First-principles data

Crystal  Symmetry  Functional  Result
double perovskite Ca3TeO6  -  perturbation theory for the dielectric response (r2SCAN)  clamped-ion dielectric constant ε∞ for polaron modeling 3.44
Au1 Br1 O3 Se1  #2  perturbation theory for the dielectric response (r2SCAN)  clamped-ion dielectric constant ε∞ for polaron modeling 5.02
Ca1 Li1 N1  #62  r2SCAN  clamped-ion dielectric constant ε∞ for polaron modeling 5.28; total (electronic + ionic) dielectric constant used for polaron modeling 12.1; average LO phonon energy 65 meV
O4 Sn1 Zr1  #65  r2SCAN  clamped-ion dielectric constant ε∞ for polaron modeling 4.32; total (electronic + ionic) dielectric constant used for polaron modeling 18.4; average LO phonon energy 78 meV
chalcopyrite CuAlS2  -  r2SCAN  clamped-ion dielectric constant ε∞ for polaron modeling 6.00; total (electronic + ionic) dielectric constant used for polaron modeling 7.9; average LO phonon energy 54 meV
Ca2Ta2O7  Fd-3m  r2SCAN  clamped-ion dielectric constant ε∞ for polaron modeling 4.48; total (electronic + ionic) dielectric constant used for polaron modeling 61.6; average LO phonon energy 77 meV